r2SCAN shifted to the HSE06 gap run on LiSr2BiO (P4/mmm) finished: calculated offset of the absorption onset above the band gap = 0.21 eV, photon energy at which the direct absorption coefficient reaches 10 μm⁻¹ = 2.00 eV, direct-transition absorption coefficient α(589 nm) = 12 per μm, ideal solar cell efficiency η (thickness L = 0.5 μm, direct absorption) = 11.8 %